According to optB88-vdW on rev-vdW-DF2 geometries, an ordered monolayer of the phosphonic acid C10H6F17O3P (R-PO(OH)2 → RPO3* + H2, R = 1H,1H,2H,2H-perfluorodecyl) on Cu(111) (clean surface) (3.64 molecules per nm², 2 per cell) (remark: not checked against measurements; noisy by about 0.05 eV) has a bare-substrate work function of 5.06 eV.
At the optB88-vdW on rev-vdW-DF2 geometries level, an ordered monolayer of the carboxylic acid C7H6O2 (R-COOH → RCOO* + ½ H2, R = phenyl) on bare Mo(110) (3.58 molecules per nm², 1 per cell) (remark: not checked against measurements; noisy by about 0.05 eV) shows a bare-substrate work function of 4.84 eV.
At the optB88-vdW on rev-vdW-DF2 geometries level, an ordered monolayer of the phosphonic acid C10H6F17O3P (R-PO(OH)2 → RPO3* + H2, R = 1H,1H,2H,2H-perfluorodecyl) on W(110) (clean surface) (2.36 molecules per nm², 1 per cell) (remark: not checked against measurements; noisy by about 0.05 eV) shows a bare-substrate work function of 5.06 eV.
According to rev-vdW-DF2, an ordered monolayer of the thiol C11H24S (R-SH → RS* + ½ H2, R = undecyl) on bare Au(111) (3.92 molecules per nm², 2 per cell) (remark: not checked against measurements; without the herringbone reconstruction) has a bare-substrate work function of 5.49 eV.
At the optB88-vdW on rev-vdW-DF2 geometries level, an ordered monolayer of the thiol C8H18S (R-SH → RS* + ½ H2, R = octyl) on Ru(0001) (clean surface) (3.97 molecules per nm², 1 per cell) (remark: not checked against measurements; noisy by about 0.05 eV) shows a bare-substrate work function of 5.32 eV.
At the optB88-vdW on rev-vdW-DF2 geometries level, an ordered monolayer of the thiol C4H10S (R-SH → RS* + ½ H2, R = butyl) on clean TiN(100) (4.48 molecules per nm², 2 per cell) (remark: not checked against measurements; noisy by about 0.05 eV) shows a bare-substrate work function of 3.19 eV.